DFT results

ordered As2Te1.5Se1.5, free-standing 2D crystal | RPBE+D3 (remark: doubtful: it includes the strain energy of another functional's geometry) | mixing enthalpy ΔH_mix with respect to As2Se3 and As2Te3 in the same 2D structure: 4.409 meV atom⁻¹